Calculated properties

CuBe2BS4 in I-42m was studied in DFT (r2SCAN), where its V/N equals 14.2 Å³/atom.